At the one-shot HSE06 on r2SCAN+rVV10 orbitals and geometries level, an m-ZrO₂ (111) slab in vacuum (P21/c, 6 cation layers) (no adsorbates, 1 Al substituting for Zr and 1 H_i per 49 Å² supercell, dopants in the second cation plane) (remark: the same calculation in r2SCAN+rVV10 missed its lab check) shows a segregation energy relative to the film center (negative = favorable) of -0.296 eV per Al.